Simulation summary

We ran r²SCAN on InIr2Ca2Ge3 (Cm, no. 8) (remark: metallic, and in good metals electrons carry most of the heat) and found that its ratio of bulk to shear moduli (K/G) is 1.91, its longitudinal elastic wave velocity (vl) is 3.98 km s⁻¹, its vt is 2.21 km s⁻¹, its mean sound velocity vm is 2.46 km s⁻¹, its θD is 271 K and its minimal lattice thermal conductivity (k_min) is 0.64 W/(m·K).